Simulation summary

bare NiSi(010), in the setting Pnma, whose b is the shortest axis, surface Ni atom (bonded to 4 Si, and to Si of the adsorbate; level with the adsorbate-free surface's top heavy atom) beside reacted SiCl2 (split into ClSi (on Ni and Si) and Cl (on Si)), coverage 0.89 per nm² by PBEsol ΔSCF on r²SCAN+rVV10 geometries (remark: its lab check passed, but had no case like this; the thin slab distorts; the surface is metastable, as it has a lower form; other products may be lower) -> core-level Ni 2p3/2 binding-energy shift (relative to the substrate's own line) -0.43 eV